single Ir adatom on H-terminated Si(111) (one H per surface Si atom), including reactive configurations with the surface
functional: r2SCAN+rVV10
remark: this method missed its lab check; it reacts with the surface, and a lower structure may well be missing
atomic binding energy to the surface, referenced to the atom in vacuum (positive if bound): 5.18 eV

single Pd adatom supported on a MoS2 monolayer sheet, non-reacted adsorption configuration
functional: rev-vdW-DF2
remark: the same calculation in r2SCAN+rVV10 missed its lab check
atomic binding energy to the surface, referenced to the atom in vacuum (positive if bound): 2.34 eV

a single Pt adatom on bare α-Al2O3(0001), unreacted with the surface
functional: r2SCAN+rVV10
remark: this method missed its lab check
atomic binding energy to the surface, referenced to the atom in vacuum (positive if bound): 2.45 eV

ruthenium adatom on tantalum (110), non-reacted adsorption configuration
functional: RPBE
remark: the same calculation in r2SCAN+rVV10 missed its lab check
atomic binding energy to the surface, referenced to the atom in vacuum (positive if bound): 6.41 eV

lone nickel adatom on otherwise adsorbate-free β-Mo2N(001), non-reacted adsorption configuration
functional: RPBE
remark: the same calculation in r2SCAN+rVV10 missed its lab check
atomic binding energy to the surface, referenced to the atom in vacuum (positive if bound): 3.52 eV

a single Mn adatom on monolayer WSe2, unreacted with the surface
functional: HSE06+D3(BJ)//r2SCAN+rVV10
remark: the same calculation in r2SCAN+rVV10 missed its lab check
atomic binding energy to the surface, referenced to the atom in vacuum (positive if bound): 0.44 eV

individual nickel atom on otherwise adsorbate-free germanium (100) with rows of buckled dimers forming a p(2×2) structure, including reactive configurations with the surface
functional: HSE06+D3(BJ)//r2SCAN+rVV10
remark: the same calculation in r2SCAN+rVV10 missed its lab check; an atom lies within the surface; it reacts with the surface, and a lower structure may well be missing
atomic binding energy to the surface, referenced to the atom in vacuum (positive if bound): 2.74 eV

single W adatom on TiN(111), with a full layer of O in the places of the next N, and H on one O in three, non-reacted adsorption configuration
functional: DFT (PBEsol)
remark: the same calculation in r2SCAN+rVV10 missed its lab check; rests on an intact structure that is metastable against reacting with the surface; an idealized termination
atomic binding energy to the surface, referenced to the atom in vacuum (positive if bound): 3.66 eV

indium adatom on cobalt (0001), non-reacted adsorption configuration
functional: RPBE
remark: the same calculation in r2SCAN+rVV10 missed its lab check
atomic binding energy to the surface, referenced to the atom in vacuum (positive if bound): 2.41 eV

single iridium adatom on a bare MgO(100) surface, non-reacted adsorption configuration
functional: DFT (PBEsol)
remark: the same calculation in r2SCAN+rVV10 missed its lab check
atomic binding energy to the surface, referenced to the atom in vacuum (positive if bound): 2.41 eV

single Ta adatom on monolayer h-BN, non-reacted adsorption configuration
functional: rev-vdW-DF2
remark: the same calculation in r2SCAN+rVV10 missed its lab check
atomic binding energy to the surface, referenced to the atom in vacuum (positive if bound): 0.69 eV

single palladium adatom on bare WC(0001) ending in W, non-reacted adsorption configuration
functional: DFT (PBEsol)
remark: the same calculation in r2SCAN+rVV10 missed its lab check
atomic binding energy to the surface, referenced to the atom in vacuum (positive if bound): 4.90 eV

single iridium adatom on a bare AlN(10-10) surface, non-reacted adsorption configuration
functional: r2SCAN+rVV10
remark: this method missed its lab check
atomic binding energy to the surface, referenced to the atom in vacuum (positive if bound): 3.84 eV

single cobalt adatom on a bare GaN(10-10) surface, non-reacted adsorption configuration
functional: HSE06+D3(BJ)//r2SCAN+rVV10
remark: the same calculation in r2SCAN+rVV10 missed its lab check
atomic binding energy to the surface, referenced to the atom in vacuum (positive if bound): 2.38 eV

single Ru adatom on bare C54-TiSi2(001), including reactive configurations with the surface
functional: RPBE
remark: the same calculation in r2SCAN+rVV10 missed its lab check; may include a change of the surface itself; it reacts with the surface, and a lower structure may well be missing; the thin slab distorts; the surface is metastable, as it has a lower form
atomic binding energy to the surface, referenced to the atom in vacuum (positive if bound): 6.57 eV

a single Ti adatom on W(110), unreacted with the surface
functional: DFT (PBEsol)
remark: the same calculation in r2SCAN+rVV10 missed its lab check
atomic binding energy to the surface, referenced to the atom in vacuum (positive if bound): 5.85 eV